Simulation summary

- monoclinic WO$_3$ (P2$_1$/c, monoclinic), [100] axis strained uniaxially by -3%: PBEsol theoretical lowest direct bandgap 1.705 eV [measured: unstrained WO3 (P21/c): smallest direct gap 3.5 eV (direct optical gap, photoelectrochemical)]
- ordered MgS$_{0.8}$Se$_{0.2}$ (R3m, rhombohedral): MACE-MPA-0 (machine-learned potential) heat of formation -1.38 eV atom⁻¹
- Cs$_2$VI$_3$F (Immm, orthorhombic): PET-OMat-S (machine-learned potential) (remark: without LO-TO splitting) highest Γ-point phonon frequency 268 cm⁻¹
- GaSc4N5 (I4/m): PBEsol (remark: doubtful) effective mass of electrons 0.34 mₑ
- Cu$_2$Te$_2$S (C2/m, monoclinic): HSE03 theoretical E$_{gap}$ 0.00 eV
- FeC$_2$ (Pmmn, orthorhombic): r²SCAN+SOC net magnetic moment μ 0.64 Bohr magnetons per atom
- LaAg$_3$Au (Imm2, orthorhombic): mBEEF volume per atom 21.7 Å³ per atom
- Cs$_2$N$_3$I (P4/mbm, tetragonal): r²SCAN+D3(BJ) ε(0) 5.9
- Ca2Rh3As (R-3m), +0.5% biaxial strain in the (0001) plane: HSE06 (remark: without LO-TO splitting) highest Γ-point phonon frequency 264 cm⁻¹
- Pb4Sn2SeSTe4 (Cm): PBEsol heat of formation -0.39 eV atom⁻¹
- TaCo$_2$Cu (P4/mmm, tetragonal): SevenNet-l3i5 (machine-learned potential) heat of formation -0.17 eV atom⁻¹
- LaZnSi (P4/nmm, tetragonal): PET-OMAD-S (machine-learned potential) (remark: without LO-TO splitting) highest Γ-point phonon frequency 265 cm⁻¹